Computed values

tetragonal ZrOS (P4/nmm), (101) surface, 9.3 Å film | revPBE | conduction band minimum below the vacuum level 3.70 eV